Calculated properties

Crystal  Case  Functional  Remark  Result
M-phase (P21/c) Hf0.5Zr0.5O2 (001) film with 2 layers of metal ions and vacuum on both sides  Hf/Zr/Hf/Zr plane sequence, bare faces  HSE06 on r2SCAN+rVV10 geometries  not checked against measurements; it may have no barrier to the lower form; only metastable; the k-mesh can miss a band edge  electron affinity (from the bulk band edge, face with the higher vacuum level) 2.69 eV; electron affinity (from the bulk band edge, face with the lower vacuum level) 2.61 eV
a free-standing (011) film of 8 cation layers cut from polar orthorhombic (Pca21) HfO2  polar axis c, 1×2 cell, with 1 × (F⁻ added on the positive face and O replaced by F on the negative face) per 74 Å² cell  r2SCAN+rVV10  not checked against measurements; the k-mesh can miss a band edge  electron affinity (from the bulk band edge, polarization's positive face) 2.28 eV; electron affinity (from the bulk band edge, polarization's negative face) 2.66 eV
slab model of the orthorhombic Pca21 ZrO2 (110) surface (free-standing, 8 cation layers)  polar along c, peroxide formed by adding 1 O to each face of the 37 Å² cell  r2SCAN+rVV10  not checked against measurements; the k-mesh can miss a band edge  electron affinity (from the bulk band edge, mean of both faces) 2.25 eV
isolated TiO2(112) slab of 8 cation layers cleaved from bulk anatase (I41/amd)  without adsorbed species  HSE06 on r2SCAN+rVV10 geometries  not checked against measurements; the k-mesh can miss a band edge  electron affinity (from the bulk band edge, mean of both faces) 5.26 eV
free-standing rutile (P42/mnm) SnO2(110) slab with 4 cation layers  without adsorbed species  one-shot HSE06 on r2SCAN+rVV10 orbitals and geometries  not checked against measurements; a one-shot gap may be too wide; the k-mesh can miss a band edge  electron affinity (mean of both faces) 6.27 eV; computed band gap (counting any surface states) 2.4 eV
unsupported (100) thin film of β-phase (C2/m) Ga2O3 with a thickness of 6 cation layers  clean surfaces, biaxial strain ε = -2%, indices of the 12.2 × 3.0 × 5.8 Å bulk cell  r2SCAN+rVV10  not checked against measurements; the k-mesh can miss a band edge  electron affinity (from the bulk band edge, mean of both faces) 4.35 eV
free-standing (110) film of 10 cation layers cut from zinc blende (F-43m) ZnO  Miller indices referred to a 4.5 × 4.5 × 4.5 Å cell, clean surface  r2SCAN+rVV10  not checked against measurements; the k-mesh can miss a band edge  electron affinity (from the bulk band edge, mean of both faces) 5.12 eV
a free-standing (11-20) film of 7 cation layers cut from wurtzite (P63mc) GaN  bare  one-shot HSE06 on r2SCAN+rVV10 orbitals and geometries  not checked against measurements; the k-mesh can miss a band edge  electron affinity (from the bulk band edge, mean of both faces) 3.51 eV